Simulation summary

At the r2SCAN on r2SCAN+rVV10 geometries level, a freestanding (010)-oriented HfO2 thin film 6 cation layers thick, cut from the ferroelectric orthorhombic Pca2_1 phase (polar c axis, +3% in-plane biaxial strain, unpassivated) (remark: not checked against measurements) shows an energy of the equally strained crystal that it was cut from relative to the bulk monoclinic (P21/c) phase without strain of 120.4 meV per cation.
At the LDA on r2SCAN+rVV10 geometries level, a freestanding (101)-oriented Hf0.5Zr0.5O2 thin film 8 cation layers thick, cut from the ferroelectric orthorhombic Pca2_1 phase (polar axis c, Hf and Zr in alternate planes, at -1.5% biaxial strain, bare, faces named by its polarization as cut) (remark: not checked against measurements) shows an energy of the equally strained crystal that it was cut from relative to the bulk monoclinic (P21/c) phase without strain of 41.4 meV per cation.
At the r2SCAN on r2SCAN+rVV10 geometries level, a free-standing (111) film of 5 cation layers cut from cubic P-43m ZrO2 (at -1.5% biaxial strain, bare, held to its symmetry) (remark: not checked against measurements) shows an energy of the equally strained crystal that it was cut from relative to the bulk monoclinic (P21/c) phase without strain of 128.2 meV per cation.